tetragonal Sc3CoIn2 in P4/mmm, no. 123 | MACE-MPA-0 (machine-learned potential) | elastic constant C44 53.24 GPa | Poisson's ratio (Hill average) 0.286 | longitudinal speed of sound in a polycrystal 4.633 km/s | transverse speed of sound in a polycrystal 2.538 km/s | elastic Debye temperature 310.0 K
cubic In2Pd6B in Fm-3m, no. 225 | DFT-r2SCAN | density of states within about 0.2 eV of the Fermi level 0.377 states/eV per atom | shear modulus (Hill average) 34.12 GPa | Young's modulus (Hill average) 95.63 GPa | elastic constant C11 199.6 GPa | elastic constant C12 142.9 GPa | elastic constant C44 38.59 GPa